Task: estimate the PBEsol + Boltzmann transport with a constant mean free path result for LiMo6S8 (space group R-3, No. 148) (geometry optimized at the r²SCAN level) (remark: the same calculation in r2SCAN missed its lab check).
Answer: apparent carrier concentration from the magnitude of the mean Hall coefficient at 295 K 6.14 ×10²² cm⁻³ and 295 K Hall mobility per nm of MFP 0.308 cm²/(V s)

Q: What does optB88-vdW//rev-vdW-DF2 give for the reaction Mo(CO)6(g) + Si2Cl6(g) + 3 H2(g) → MoSi2(s) + 6 CO(g) + 6 HCl(g) (remark: this method missed its lab check, putting depositions too far uphill)?
A: The electronic reaction energy ΔE_r is 8.60 eV, the ΔG_rxn (200 °C, each gas at 1 bar) is 3.44 eV, the ΔG_rxn (300 °C, each gas at 1 bar) is 2.43 eV and the ΔG_rxn (400 °C, each gas at 1 bar) is 1.45 eV.

Task: estimate the DD-PBE0 on HSE06 geometries result for a complex of an Al monovacancy and a C substitutional on Al in alpha-Al2O3 (space group R-3c, No. 167) (charge +2, spin 2, about C1 symmetry, nucleus: O with 4 Al at 1.87 to 2.00 Å, 4.9 Å from the atom with the most spin) (remark: the ground state is unsure).
Answer: ¹⁷O isotropic hyperfine coupling constant -8.00 MHz, b(¹⁷O) in A∥ = a + 2b -5.83 MHz, nuclear quadrupole coupling constant of ¹⁷O 3.15 MHz and Voronoi spin population of the atom 0.132 electrons

Q: What does r²SCAN+rVV10 give for the reaction HCl(g) → Cl(surface) + 1/2 H2(g) on initially clean Ru(0001) after adsorption of 1.3 Cl atoms per nm² (0.76 nm² surface cell) (remark: this method missed its lab check)?
A: The integral reaction energy at this coverage, averaged from zero coverage is -1.86 eV.

Task: estimate the r²SCAN+rVV10 result for a C atom (in CH3In; bonded to 3 H and In) of reacted InMe3 (split into CH3In (on Ir) and 2 × CH3 (on Ir)) on uncovered (111) face of iridium (adsorbed at a surface density of 0.98 × 10¹⁴ per cm²) (remark: other products may be lower).
Answer: interatomic distance between bonded C and H atoms 1.09 angstrom, interatomic distance between bonded C and In atoms 2.14 angstrom and z − z(top heavy atom of the adsorbate-free surface) 4.3 angstrom

Q: What does DD-r²SCAN give for a complex of antisite O on the N sublattice and a F substitutional on O in sinoite (N2OSi2) (most favourable atomic arrangement for each defect charge) (remark: not checked against measurements)?
A: The (0/2-) transition level above the valence band is 6.43 eV, the pressure derivative of the (0/-2) level position above the valence-band maximum is 26 meV/GPa and the pressure derivative of the (0/-2) level depth below the conduction-band minimum is 38 meV/GPa.

Q: What does HSE06 on r²SCAN+rVV10 geometries give for polar orthorhombic (Pca21) ZrO2 with Sc on 6.25% of the cation sites and compensating vacancies on 1.56% of the O sites ((111) film at 0% biaxial strain, one quasi-random Zr30Sc2O63 cell, uniform polarization reversal with oxygen crossing the cation planes, through Pbcm)?
A: The theoretical energy gap (at the transition state) is 4.77 eV.

Q: What does PBE0-D3(BJ) on r²SCAN+rVV10 geometries give for one Ne atom in amorphous AlN (at one cell's bottleneck, in a ring of 5 Al and 5 N atoms, centred 1.32 Å from the nearest atom of the undisturbed glass, closest contact Ne to N 2.22 Å) (remark: not checked against measurements; a learned potential made the glass; bonds of the glass change)?
A: The activation energy for permeation, from the gas phase to the top of the easiest path through the glass is 3.75 eV and the diffusion activation energy E_D (maximum along the most favourable pathway through the glass, measured from the most stable site) is 2.61 eV.

Task: estimate the r²SCAN+rVV10 result for the band of the Si-H stretch of SiH bonded to three Si (2 modes per cell) at the reacting site before the step SiH3* → SiH* + H2(g) (at two bonded surface atoms (Ge-SiH3 and Ge-H)) on otherwise hydrogen-terminated Si(110) surface (cell area 1.3 nm²).
Answer: intensity-weighted mean harmonic frequency 2152 1/cm, ν_anh (Morse estimate) 2072 1/cm and harmonic wavenumber after deuteration (H → D) 1547 1/cm

Task: estimate the LAK on r²SCAN geometries result for an O atom (bonded to 2 In, 1 Ga and 1 Zn at 1.93 to 2.25 Å) in amorphous InGaZnO4 (defect-free, quenched sample 4) (remark: such values missed their lab check; a learned potential made the glass).
Answer: ¹⁷O quadrupole coupling constant (C_Q) 2.15 MHz

Q: What does rev-vdW-DF2 give for CH3I(ads) → CH3(ads) + I(ads) on Si-terminated C54-phase TiSi2(111)?
A: The transition-state C–I bond length for the bond being broken is 2.72 angstrom, the magnitude of the imaginary frequency at the transition state in the rigid-slab approximation is 298 1/cm, the net Bader charge of the adsorbate at the transition state is -0.33 e and the ZPE correction to E_a,fwd is -0.06 eV.

Task: estimate the r2SCAN result for an O atom (bonded to 3 In and 1 Zn; 3.08 Å from the defect) at an O vacancy (charge 0; the missing O was bonded to 1 In and 2 Zn; nearest metals In at 1.8 Å, Zn at 1.8 Å, Zn at 2.2 Å, Zn at 2.8 Å and In at 3.4 Å) in amorphous In-Ga-Zn oxide (In:Ga:Zn = 1:1:2) (remark: not checked against measurements; a learned potential made the glass; with the core hole its sign may differ).
Answer: initial-state O 1s binding energy relative to the average for oxygen in the defect-free film -0.27 eV and initial-state ΔBE(O 1s) vs. the same atom without the defect -0.12 eV

Q: What does HSE06 give for an O atom (bonded to 3 Hf at 2.11 to 2.38 Å and 1 In at 2.14 Å; 1.5 Å into the amorphous HfO2 from the interface) in a stack of HfO2 on In-terminated InP(001) (remark: one small model of the interface)?
A: The oxygen partial atomic charge (IAO scheme, ground state) is -0.79 e.

Q: What does r²SCAN+rVV10 give for cerium-doped tetragonal-phase ZrO2 (P42/nmc), doping level 6.25% of cation sites (on a (111) polar-phase template at -3% epitaxial strain, in its own energetically favored orientation, one Zr30Ce2O64 quasirandom configuration) (remark: the tetragonal cell is distorted, and is tetragonal only on average)?
A: The volumetric mass density is 6.013 g cm⁻³ and the effective polar phonon wavenumber is 281 1/cm.

Q: What does scalar-relativistic MP2 give for an isolated neutral Al–Y atom pair (energies in the center-of-mass system, collision at zero impact parameter, lowest state found) (remark: not checked against measurements)?
A: The minimum approach distance at an energy of 1000 eV is 0.507 angstrom and the minimum approach distance at an energy of 3000 eV is 0.3319 angstrom.

Task: estimate the a collision-limit estimate on r²SCAN-D4//PBE0-D3(BJ) result for the gas-phase reaction [Ga(SiH3)3]2 → 2 Ga(SiH3)3 (remark: not checked against measurements).
Answer: upper-limit estimate of log10(k_∞ / s⁻¹) at T = 200 °C 9.4, upper-limit estimate of log10(k_∞ / s⁻¹) at T = 300 °C 11.5 and upper-limit estimate of log10(k_∞ / s⁻¹) at T = 400 °C 12.9

Q: What does a collision-limit estimate on ωB97M(2)//PBE0-D3(BJ) give for the gas-phase reaction Ni(CO)3(NH3) → Ni(CO)3 + NH3 (remark: not checked against measurements)?
A: The upper-limit estimate of log10(k_∞ / s⁻¹) at T = 200 °C is 5.9, the upper-limit estimate of log10(k_∞ / s⁻¹) at T = 300 °C is 7.8 and the upper-limit estimate of log10(k_∞ / s⁻¹) at T = 400 °C is 9.2.

Task: estimate the B2GP-PLYP-D3(BJ)//ωB97X-D3(BJ) result for the gas-phase ion-pair formation e⁻ + PH2(tBu) → PH2⁻ + tBu⁺ + e⁻ (remark: not checked against measurements).
Answer: reaction threshold energy from thermochemistry at 0 K 8.31 eV

Task: estimate the r²SCAN-D4//ωB97X-D3(BJ) result for gaseous Ru(PhEt)(C4H6) (name: (butadiene)(ethylbenzene)ruthenium) (remark: not checked against measurements).
Answer: ionization energy without geometry relaxation 6.76 eV and adiabatic IE 6.19 eV

Task: estimate the r²SCAN on HSE06 geometries result for a complex of a Ga substitutional on Si and a B substitutional on Si in alpha-quartz O2Si (charge -1, spin 1/2, about C1 symmetry, nucleus: Si with 4 O at 1.60 to 1.62 Å, 3.56 Å from the atom with the most spin) (remark: the isotropic part lacks core polarization).
Answer: isotropic part of the ²⁹Si hyperfine tensor 4.20 MHz and b(²⁹Si) (A∥ = a + 2b) -0.54 MHz

Q: What does one-shot HSE06 on r²SCAN+rVV10 orbitals and geometries give for a free-standing (001) film of 6 cation layers cut from tetragonal (P42/nmc) HfO2 (indexed on a 3.6 × 3.6 × 5.2 Å cell, with 3 H2O taken up on each face per 25 Å² cell) (remark: the same calculation in r2SCAN+rVV10 missed its lab check; the film left that phase as it relaxed, and what it became depends on the search)?
A: The energy of adsorption on the initially bare film, per H2O (negative when energetically favoured) is -1.056 eV.

Q: What does DD-r²SCAN give for a complex of a P substitutional on Si and a F substitutional on C in 4H-CSi (space group P63mc, No. 186) (most favourable atomic arrangement for each defect charge) (remark: not checked against measurements)?
A: The lowest principal value of the elastic dipole tensor for q = +2, E_F = E_VBM (positive = expansive) is -4.1 eV, the intermediate principal component of the defect elastic dipole in charge state +2, Fermi energy at the valence-band maximum, positive for a defect that expands the host is 4.3 eV and the maximum principal elastic dipole, charge +2, E_F − E_VBM = 0 (positive for expansion) is 16.9 eV.

Q: What does PBEsol on r²SCAN geometries give for As solute atom at an Re lattice site near the I2 SF on (0001) of Re (space group P63/mmc, No. 194) (remark: not checked against measurements; the reference site may not be converged)?
A: The E_seg at the site nearest the fault plane, negative for binding is 0.280 eV and the E_seg at the most stable site near the fault, negative for binding is -0.016 eV.

Q: What does r²SCAN+rVV10 give for clean alpha-phase MoO3(010) substrate after HfI4 adsorption (coverage 0.77 per nm², reacted: its Hf on 2 O, 1 of its I on 1 O, rearranged, and in the adsorbate 1 I-I bond formed) (remark: not checked against measurements; electrons probably enter the slab's conduction band, so it's sensitive to the cell and method; other products may be lower)?
A: The reactive adsorption energy from the gas (negative if exothermic) is -0.67 eV.

Task: estimate the RPBE on rescaled r²SCAN geometries result for a suspended (100)-oriented film, 0.61 nm in thickness, of Al3Sc (space group Pm-3m, No. 221) (3-atomic-layer slab, Al termination on both surfaces, ordered Cl overlayer adsorbed on the upper one at a coverage of 6 atoms/nm², 300 K, current ∥ [010]) (remark: not checked against measurements).
Answer: ballistic conductance normalised to width 5.24 G₀/nm, G_ballistic/A 0.654 ×10¹⁵ S/m², area-normalized ballistic conductance relative to bulk 1.14, conductivity relative to bulk at the same constant relaxation time 0.900 and ballistic conductance relative to the clean film along the same crystal direction 0.925

Q: What does r²SCAN+rVV10 + harmonic transition-state theory on rescaled r²SCAN geometries and vibrations give for interstitial O diffusion in Os (space group P63/mmc, No. 194) (parallel to [001], where diffusion is fastest) (remark: the same calculation in r2SCAN missed its lab check on diffusivities; most of the impurity would be trapped at vacancies, so a measured diffusivity would be lower; reaching this path from the most stable site may cost more)?
A: The log10 diffusivity (m²/s, T = 100 °C) is -27.6, the log10 diffusivity (m²/s, T = 400 °C) is -18.2, the log10 diffusivity (m²/s, T = 800 °C) is -13.8, the diffusion activation energy Q (from the slope of the Arrhenius plot at 400 °C) is 1.57 eV and the common logarithm of the diffusion frequency factor D₀ in m²/s at 400 °C is -6.5.

Q: What does transition-state theory on rev-vdW-DF2//r²SCAN+rVV10 give for the reaction [C2H3O2]* + Ru(dmbd)(CO)3 → [C2H3O2]Ru(dmbd)(CO)2* + CO (Ru(dmbd)(CO)3 = tricarbonyl(2,3-dimethylbutadiene)ruthenium) at a full inhibitor layer of acetic acid (bound by AcOH → C2H3O2* + ½ H2; 5.6 per nm²) on pristine TiN(100) (A = 1.78 nm², P = 10 Pa) (remark: not checked against measurements; from a constrained structure, not a true saddle; its electronic state is in doubt; with estimated vibrations)?
A: The log10 of the first-order rate constant for reaction of the adsorbed species, in s⁻¹, at 250 °C is -30.7.

Task: estimate the HSE06 result for a Ge substitutional on Hf in HfO4Zr (space group Pc, No. 7) (polar orthorhombic phase, Hf and Zr in alternate (001) planes, charge -1, spin 1/2, about C1 symmetry, nucleus: Zr with 7 O at 2.06 to 2.29 Å, 3.45 Å from the atom with the most spin) (remark: this charge is never the stable one).
Answer: Voronoi spin population of the atom 0.003 electrons, integrated s spin density inside the atomic PAW sphere 0.001 electrons and d-projected spin magnetization within the atom's PAW sphere 0.002 electrons

Task: estimate the harmonic transition-state theory on rev-vdW-DF2 result for the dissociation of adsorbed CNH2 to adsorbed NH2 and C on the Ru/Si termination of CsCl-type RuSi(110) (remark: this method missed its lab check on barriers; the surface itself rearranges; a lower minimum than the products' lies just after the saddle).
Answer: log10 of the reverse rate constant in s⁻¹ at 300 °C, per site at unit coverages 4.8

Task: estimate the r²SCAN-D4//ωB97X-D3(BJ) result for the gas-phase dissociative electron attachment e⁻ + NEt3 → CH3CH2N(CH2CH2)CH2CH3 + H⁻ (parent molecule: triethylamine) (remark: not checked against measurements).
Answer: reaction threshold energy from thermochemistry at 0 K 3.36 eV

Q: What does CCSD(T)//PBE0-D3(BJ) give for the gas-phase reaction Ga(acac) + H2O → Ga(OH) + Hacac (acac: acetylacetonato) (remark: not checked against measurements)?
A: The reaction enthalpy ΔH_r at T = 298 K is 53.5 kJ/mol.

Q: What does LAK on r²SCAN geometries give for an O vacancy (charge +1; the missing O was bonded to 1 In and 2 Zn; nearest metals In at 2.0 Å, Zn at 2.5 Å, Zn at 2.9 Å, Zn at 2.9 Å and Zn at 3.0 Å) in a-InGaZnO (In:Ga:Zn = 1:3:6) (remark: not checked against measurements; a learned potential made the glass; it may ionize in a larger cell; this form is never the stable one in HSE06)?
A: The second-moment width √M_2 of the full In, Ga and H ESR hyperfine envelope is 602.5 mT, the rms width of the whole ESR spectrum from In, Ga and H hyperfine coupling with the dominant nucleus omitted is 24.0 mT and the spin PR (fraction of the ~150-atom supercell) is 0.034.